Formula & Symmetry & System & Theory & Remark & Result \\
\hline
glassy SnO$_{2}$ & - & reaction Sn-O + H2O → Sn-OH + H-O of one molecule with one Sn-O bond, transition structure for attack on a 2.05 Å bond picked for a low-energy TS, target Sn 5-fold coordinated by O, leaving O 3-fold by Sn at 106° and 126° to the bond & r2SCAN+rVV10 & a learned potential made the glass; other bonds change too; the attacked bond doesn't fully break & ν$_{imag}$ (rest of the glass frozen) 103 cm-1; leaving-group distance d(Sn–O_lg) at the attacked Sn 2.23 Å; distance of the molecule's oxygen atom from the attacked tin atom 2.44 Å; internuclear distance r from the transferred H to the O of the attacking molecule 1.16 Å; d(O_leaving–H_transferred) 1.26 Å \\
porous organosilicate glass (SiCOH) with a CH3:Si ratio of 2:3 (Si$_{27}$C$_{18}$O$_{45}$H$_{54}$ model) & - & reaction Si-CH3 + HBr → Si-Br + CH4 of one molecule with one Si-CH3 bond, scission of a representative 1.84 Å bond, with 3 O and 1 C around the attacked silicon and 3 H and 1 Si around the leaving carbon, whose other bonds lie 110°, 111° and 111° from it & r2SCAN+rVV10 & this method missed its lab check on reaction energies; the glass is a bond-switching model & net reaction energy (zero at infinitely separated molecule and glass, byproduct evolved as free gas, exothermic negative) -0.97 eV \\
aqueous cleavage of the Si-Sb bond of SiH2(OH)-SbH2 (a cluster model of antimony-doped silicon) by HF with H3O⁺ & - & 3 additional explicit water molecules, 1 M preassociated etchant, associative pathway & PBE0-D3(BJ)/SMD//B3LYP-D4 & this method missed its lab check; the change with temperature is unreliable & common logarithm of the transition-state theory (TST) rate per bond per second with 1 molar pre-associated etchant at 80 °C -0.3 \\
diamond cubic Si & - & Se$_\text{Si}$–Au$_\text{Si}$ complex, most stable geometry for each charge state & DD-r2SCAN & the spin is unsure & lowest principal elastic dipole moment at charge +1 and E$_{F}$ = E$_{v}$ (positive sign: defect expands the lattice) 3.0 eV; elastic dipole P$_{mid}$ (intermediate eigenvalue, positive for outward expansion of the crystal), charge +1, E$_{F}$ = VBM 3.0 eV; highest elastic dipole principal value for the defect with charge +1, Fermi level at the top of the valence band (expansion positive) 10.5 eV \\
Ru & P6$_{3}$/mmc & Ti_Ru-H_i pair, supercell size: 96 sites & RPBE on rescaled r2SCAN geometries & not checked against measurements & E$_{bind}$ for the most energetically favourable geometry found (positive if bound) 0.152 eV \\
baddeleyite-type HfO$_{2}$ & - & Sr$_\text{Hf}$–F$_\text{O}$ complex, charge 0, spin 1/2, on the O site with 3 Hf at a mean 2.08 Å, about C1 symmetry, nucleus: Hf with 7 O at 2.02 to 2.43 Å, 2.03 Å from the atom with the most spin & DD-PBE0 on HSE06 geometries & this charge is never the stable one & Voronoi spin population of the atom -0.015 electrons \\
h-BN & - & Mg$_\text{B}$–C$_\text{B}$ complex, at the measured lattice, charge -1, spin 1/2, about C1 symmetry, nucleus: B with 3 N at 1.44 to 1.46 Å, 2.48 Å from the atom with the most spin & DD-PBE0 on HSE06 geometries & this charge is never the stable one & isotropic hyperfine parameter a for ¹¹B 3.89 MHz; b(¹¹B) (A∥ = a + 2b) 2.79 MHz; boron-11 quadrupole coupling constant (QCC) 3.38 MHz; Voronoi spin population of the atom 0.044 electrons \\
GaInO$_{4}$Zn & P2/m & Ir$_\text{Ga}$ defect, Ga and Zn ordered in rows, charge 0, spin 1, about Cs symmetry, nucleus: Ga with 5 O at 1.86 to 2.21 Å, 3.39 Å from the atom with the most spin, mean of 2 alike & DD-PBE0 on HSE06 geometries & the isotropic part lacks core polarization & A$_{iso}$(⁶⁹Ga) 49.4 MHz; dipolar hyperfine coupling T(⁶⁹Ga) (A∥ = A$_{iso}$ + 2T) 2.52 MHz \\
monolayer SnS2 on a polar monolayer of α-In2Se3-type Ga2Se3 & - & 1×1 on 1×1 cells, the polar layer strained to fit, as the polar layer's dipole switches from away from SnS2 to toward it & HSE06-D3(BJ) on r2SCAN+rVV10 geometries & not checked against measurements; rough, as the gap is nearly or fully closed & electrostatic potential step change, top minus bottom vacuum 2.818 V \\
adsorbate-free Ta(110) surface & - & ordered monolayer of the amine C6H7N (R-NH2 → RNH2*, R = phenyl), 5.21 molecules per square nanometre, with 2 in the computational cell & rev-vdW-DF2 & this kind of calculation missed its lab check; such tilts were far too large; not every molecule is bonded to the surface & tail tilt ⟨θ⟩ from the surface normal 35 ° \\
(110) facet of CuCl & - & reaction Cu* + Cl* + Hhfac(g) → Cu vacancy + Cu(hfac)(g) + HCl(g) at a top Cu atom (originally bonded to 3 Cl), 1.60 nm² slab cell & RPBE//r2SCAN+rVV10 & r2SCAN+rVV10 missed its lab check on which materials etch; the whole slab distorted, so it may not be the real surface & overall reaction energy per atom removed 1.73 eV \\
thermal ALD of CuAl2 on Al/Cu-terminated θ-CuAl2(101) from Cu(hfac)(cod), then AlH(CH3)2 & - & doses: 10 Pa for 2 s then 100 Pa for 10 s, with 5 s purges, cod: 1,5-cyclooctadiene, hfac: hexafluoroacetylacetonate & a mean-field microkinetic model on rev-vdW-DF2 (worse than guessing on published processes) & this model missed its lab check; the precursor already loosens a ligand as it lands; the model has no sink for the precursor's carbon, so any that stays limits growth; saturation is unsure, as dense layers rebuild the surface; the cycles deposit an excess of the co-reactant's metal, with solid Al2O3 favoured; the co-reactant alone keeps depositing its own metal & net growth per cycle (GPC) of Al at 400 °C 4e+06 atoms/nm²; net growth per cycle (GPC) of Cu at 400 °C 0.038 atoms/nm² \\
B substituting for Si at the coincidence interface of tetragonal MoSi2(110) with N-terminated TiN(111) & - & one solute atom per 0.71 nm², matched at 4:9 surface cells, rotated by 0.1°, TiN strained by 0.9% and 0.6% & r²SCAN & not checked against measurements; an idealized interface, with no sites tried inside the TiN; the fracture surfaces are metastable & ΔE$_{FS}$ of a substitutional solute, bulk MoSi$_{2}$ site to MoSi$_{2}$ fracture surface (negative if bound) -0.95 eV \\
monoclinic ZrO2 & P21/c & Si on Zr's site next to interstitial F, charge -1, C1 symmetry, local vibrational mode: the 4th highest of 4 & r²SCAN & - & normalized kinetic energy distribution (KED) weight in the mode for a neighboring O atom 1.62 Å away from the defect's Si 0.60; kinetic energy distribution (KED) fraction for the Si atom in the defect 0.13; normalized kinetic energy distribution (KED) weight in the mode for a neighboring O atom 1.59 Å away from the defect's Si 0.10; kinetic energy distribution (KED) fraction for the F atom in the defect 0.10; normalized kinetic energy distribution (KED) weight in the mode for a neighboring O atom 1.60 Å away from the defect's Si 0.05 \\
4H-CSi & P6$_{3}$mc & Ti$_\text{Si}$–O$_\text{C}$ complex, 4H polytype, charge +1, spin 1/2, on the hexagonal site of C and the quasi-cubic site of Si, about Cs symmetry, nucleus: Si with 4 C at 1.83 to 1.91 Å, 3.11 Å from the atom with the most spin, mean of 2 alike & r2SCAN on HSE06 geometries & - & Voronoi spin population of the atom 0.008 electrons \\
AlGa$_{3}$P$_{4}$ & P$\bar{4}$3m & Cr$_\text{Al}$ defect, ordered alloy, chemical potentials referenced to the elemental phases & rev-vdW-DF2 with HSE06 band edges & not checked against measurements & defect formation energy at mid-gap 2.17 eV; q minimizing the formation energy E$_{f}$(q) at E$_{F}$ = E$_{g}$/2 above the VBM 0.00 e \\
zircon (O$_{4}$SiZr) & - & N$_\text{O}$ defect, overall spin moment 1 μB when the defect charge is +4, 2 μB when it is +3 & HSE06 & it has rearranged away from the named sites; the same atoms are lower as another defect; one charge is never the lowest (negative U); from an extrapolated curve; such values missed their lab check & structural relaxation energy of the q = +4 state from the atomic positions of the q = +3 state 4.13 eV \\
Al$_{2}$O$_{3}$/As-terminated In$_{0.5}$Ga$_{0.5}$As(001) & - & In atom (bonded to 1 H at 2.11 Å and 3 As at 2.56 to 2.58 Å; bonded to the added H; 8.0 Å into the In0.5Ga0.5As from the interface) at interstitial H (charge +1; 9.0 Å into the In0.5Ga0.5As from the interface) in a stack & PBEsol ΔSCF on HSE06 geometries & atoms' shifts narrowly missed their lab check; one small model of the interface; the alloy is an ordered stand-in & In 3d binding energy shift with respect to the same atom without the defect 0.63 eV; initial-state contribution to the In 3d core-level shift relative to the same atom without the defect 0.63 eV; final-state component of the In 3d CLS vs. the same atom in the defect-free cell 0.00 eV \\
bare, unpassivated (100) MgO & - & N atom (bonded to 2 C and Hf) of intact adsorbed Hf(NEtMe)4, at a coverage of 0.71/nm² & PBEsol ΔSCF on r2SCAN+rVV10 geometries & its lab check passed, but had no case like this & binding energy E$_{b}$ of the nitrogen 1s level with respect to the vacuum level of the surface without adsorbates (calibrated to one measured line) 401.94 eV \\
bond-breaking step that turns adsorbed CH$_{3}$NCH$_{2}$ into adsorbed CH$_{3}$NCH plus hydrogen adatom on Al/Ru-terminated RuAl(110) & - & - & RPBE//rev-vdW-DF2 & not checked against measurements & reaction energy relative to isolated adsorbed species, without coadsorbate interactions -0.56 eV \\
O vacancy in amorphous In–Sn–O with a cation ratio In:Sn of 1:1 & - & 12 electron-trapping sites sampled, Fermi level at the CBM & HSE06 & a learned potential made the glass; not checked against measurements & sites stable in the +2 charge state, as a share of all sites 83 %; sites stable in the 0 charge state, as a share of all sites 17 % \\
amorphous 5:1:3 indium-gallium-zinc oxide & - & O atom (bonded to 3 In; 3.26 Å from the defect) at interstitial H (charge -1; as H on metal; nearest metals In at 1.8 Å, In at 1.9 Å, Zn at 2.7 Å, Zn at 3.4 Å and In at 3.4 Å) & LAK on r2SCAN geometries & such values missed their lab check; a learned potential made the glass; usually not the lowest form at this charge; includes a lasting rearrangement of the glass & nuclear quadrupole coupling constant C_Q of ¹⁷O 4.67 MHz \\
In–P bond scission in In(OH)$_{2}$(H$_{2}$O)-PH$_{2}$, a molecular model of InP, via acidic hydrolysis with H$_{3}$O⁺ in water & - & 1 M etchant, +6 explicit H2O, hydrolytic cleavage & ωB97M-V/C-PCM//B3LYP-D4 & this method missed its lab check; the change with temperature is unreliable; the metal has fewer neighbors than in many solids, so may react far more easily than its film; the metal may hold too few waters; ωB97M-V's barriers on metals are below measured ones & log10 of the reaction rate per bond in 1/s from the Eyring equation at 80 °C with 1 M etchant -1.3; log10 of the reaction rate per bond in 1/s from the Eyring equation at 160 °C with 1 M etchant 1.2 \\
HfO$_{4}$Zr & Pc & V$_\text{O}$–Si$_\text{Hf}$ complex, at an O site coordinated by 2 Hf and 1 Zr (mean distance 2.11 Å), magnetic moment 0 μB in charge state 0 and 1 μB in charge state -1, metastable configuration in charge state 0 & DD-r2SCAN & one vibration describes it poorly; such values missed their lab check & S$_{HR}$ in charge state 0, from the geometry of charge state -1 22; ħω_eff, charge state q = 0, along the 0/-1 configuration coordinate 43 meV; S$_{HR}$ in charge state -1, from the geometry of charge state 0 34; ħω_eff, charge state q = -1, along the 0/-1 configuration coordinate 28 meV \\
initially bare TiN(100), then modified (added O: 8.4 per nm²) & - & recoil ejection of N from the surface, kick along the outward normal to the N atom, which has 3 N-Ti bonds to the surface and lies 2.26 Å below the highest atom, 0.71 nm² cell at 0 K & r2SCAN molecular dynamics & not checked against measurements; from the kinematics of one elastic head-on hit from behind, so not a sputtering threshold & minimum He projectile energy E$_{min}$ for the threshold recoil 14.3 eV; minimum Ne projectile energy E$_{min}$ for the threshold recoil 10.2 eV; minimum Ar projectile energy E$_{min}$ for the threshold recoil 12.8 eV; minimum Kr projectile energy E$_{min}$ for the threshold recoil 20.1 eV; minimum Xe projectile energy E$_{min}$ for the threshold recoil 28.3 eV; electron beam energy at the knock-on threshold 59.5 keV \\
bare Cu2O(111) & - & C atom (bonded to 3 H and C; one of 2 alike) of intact adsorbed acetylacetone (enol), coverage 0.81 per nm² & HSE06 ΔSCF on r2SCAN+rVV10 geometries & not checked against measurements; another termination may be more stable; the surface is metastable, as it has a lower form; includes a rearrangement of the slab & carbon 1s core-level shift relative to C bonded to 3 H and C in acetylacetone vapour, averaged over 2 such atoms -0.43 eV \\
gas-phase protolysis Nb(N(CH3)2)5 + CH3CH(CH3)OH → Nb(CH3CH(CH3)O)(N(CH3)2)4 + HN(CH3)2 & - & - & transition-state theory with Eckart tunneling on ωB97M-V//ωB97X-D3(BJ) & this method missed its lab check on rates; overstated, as the saddle lies below the reactants & base-10 logarithm of the limiting high-pressure rate constant k$_{∞}$ in cm³ molecule⁻¹ s⁻¹ at 100 °C -14.7; base-10 logarithm of the limiting high-pressure rate constant k$_{∞}$ in cm³ molecule⁻¹ s⁻¹ at 200 °C -15.2; base-10 logarithm of the limiting high-pressure rate constant k$_{∞}$ in cm³ molecule⁻¹ s⁻¹ at 300 °C -15.4; base-10 logarithm of the limiting high-pressure rate constant k$_{∞}$ in cm³ molecule⁻¹ s⁻¹ at 400 °C -15.6 \\
gaseous SbI & - & name: antimony monoiodide & binary-encounter-Bethe (BEB) theory on G0W0 levels//ωB97X-D3(BJ) & not checked against measurements & electron-impact total ionization cross section (TICS) at 70 eV 10.6 Å²; electron-impact total ionization cross section (TICS) at 100 eV 9.49 Å²; electron-impact total ionization cross section (TICS) at 200 eV 6.66 Å²; electron-impact total ionization cross section (TICS) at 500 eV 3.56 Å²; electron-impact total ionization cross section (TICS) at 1000 eV 2.08 Å² \\
gas-phase ligand exchange SiH$_{2}$I$_{2}$ + Si(CH$_{3}$)$_{3}$(N(CH$_{3}$)$_{2}$) → SiH$_{2}$IN(CH$_{3}$)$_{2}$ + SiI(CH$_{3}$)$_{3}$ & - & - & PBE0-D3(BJ)//ωB97X-D3(BJ) & not checked against measurements & enthalpy of reaction at 298 K -36.3 kJ mol⁻¹ \\
V_O defect in the Mo(110)–m-HfO$_{2}$(010)–Mo(110) sandwich & - & in monoclinic HfO$_{2}$, 9.2 Å from the outermost electrode layer at interface 1, site with 4 Hf nearest neighbours, areal density 9.4×10¹³ cm⁻² & HSE06 & one site in one model & defect charge state q at the Fermi level of the electrode 0.00 e; defect-to-electrode electron transfer (Bader charge analysis) 0.00; minimum Hf–Hf separation across the vacancy 3.40 Å \\
one Cu atom adsorbed on the Al(111) slab with an applied equibiaxial tensile strain of 3% & - & - & transition-state theory on r2SCAN+rVV10 & not checked against measurements; only a scale, as the barrier is under 3 kT & Γ$_{hop}$ per path in the easiest direction at 25 °C 4e+11 s⁻¹; Γ$_{hop}$ per path in the easiest direction at 100 °C 5.9e+11 s⁻¹; Γ$_{hop}$ per path in the easiest direction at 250 °C 9.2e+11 s⁻¹; Γ$_{hop}$ per path in the easiest direction at 400 °C 1.2e+12 s⁻¹ \\
gaseous SiPh(OMe)3 & - & name: trimethoxy(phenyl)silane & G0W0@ωB97X-D3(BJ)//ωB97X-D3(BJ) & - & E$_{B}$ of occupied level 7 (numbered from the HOMO, degenerate levels grouped) 12.2 eV; E$_{B}$ of occupied level 8 (numbered from the HOMO, degenerate levels grouped) 12.4 eV; E$_{B}$ of occupied level 9 (numbered from the HOMO, degenerate levels grouped) 12.6 eV; E$_{B}$ of occupied level 10 (numbered from the HOMO, degenerate levels grouped) 13.8 eV; E$_{B}$ of occupied level 11 (numbered from the HOMO, degenerate levels grouped) 14.4 eV; E$_{B}$ of occupied level 12 (numbered from the HOMO, degenerate levels grouped) 15.0 eV \\